RPBE predicts that inverse trirutile Cr2WO6 in P42/mnm (spins alternating (100) planes) has a D(E) averaged from about 0.4 eV below to about 0.4 eV above EF of 0.165 states/eV per atom and a largest local spin magnetic moment μ_spin of 2.530 μ_B. As measured, Cr2WO6 (P42/mnm) has an ordered moment of 2.14 μB (for Cr, 4.2 K).
DFT-r2SCAN predicts that Pt5Te4 in P21/c has a D(E) averaged from about 0.4 eV below to about 0.4 eV above EF of 0.347 states/eV per atom.
DFT-PBE predicts that carrollite (copper cobalt sulfide) (at 10 GPa) has a D(E) averaged from about 0.4 eV below to about 0.4 eV above EF of 0.418 states/eV per atom.
DFT-PBE predicts that Ni4B3 in C2/c (-1% biaxial strain in the (100) plane) has a D(E) averaged from about 0.4 eV below to about 0.4 eV above EF of 0.449 states/eV per atom, a strain energy of 1.906 meV atom⁻¹ and an average of the two in-plane principal stresses (tension taken as positive) of -3.540 GPa.
DFT-PBEsol gives Ti2NbHfO8 in Cmm2 (+2% uniaxial strain along [100]) a D(E) averaged from about 0.4 eV below to about 0.4 eV above EF of 0.350 states/eV per atom, a spin polarization P close to the Fermi level of 32.81 %, a largest local spin magnetic moment μ_spin of 0.246 μ_B, a strain energy of 5.277 meV atom⁻¹ and a uniaxial stress (tension positive) of 7.736 GPa.
DFT-PBE predicts that VNb4Si in P4/mcc has a D(E) averaged from about 0.4 eV below to about 0.4 eV above EF of 1.148 states/eV per atom.
revPBE gives Mo2ZrHfN4 in C2 a D(E) averaged from about 0.4 eV below to about 0.4 eV above EF of 0.366 states/eV per atom.
DFT-PBE predicts that Ni7Co2Fe3 in Pmmm has a D(E) averaged from about 0.4 eV below to about 0.4 eV above EF of 0.815 states/eV per atom, a spin polarization P close to the Fermi level of -55.48 % and a largest local spin magnetic moment μ_spin of 2.800 μ_B.
SCAN gives CrNaK3Cl6 in R-3m a D(E) averaged from about 0.4 eV below to about 0.4 eV above EF of 0.241 states/eV per atom, a spin polarization P close to the Fermi level of 100 % and a largest local spin magnetic moment μ_spin of 3.766 μ_B.
DFT-r2SCAN gives tungsten dioxide in P21/c a D(E) averaged from about 0.4 eV below to about 0.4 eV above EF of 0.143 states/eV per atom.
DFT-PBE predicts that Al2CuIr in Cmmm has a D(E) averaged from about 0.4 eV below to about 0.4 eV above EF of 0.387 states/eV per atom.
PBE+D3(BJ) gives Cu2PBr in P-6m2 (at 6 GPa) a D(E) averaged from about 0.4 eV below to about 0.4 eV above EF of 0.325 states/eV per atom.